Simulation summary

Q: What does HISS give for interstitial H near the interface of amorphous Al2O3 on bixbyite In2O3(001) (2.6 Å into the bixbyite In2O3 from interface 2, bonded to 1 O at charge +1, bonded to 1 In at charge -1) (remark: one site in one model; shallow levels aren't counted)?
A: The thermodynamically stable charge state for all Fermi levels in the gap of bixbyite In₂O₃ is 1 e.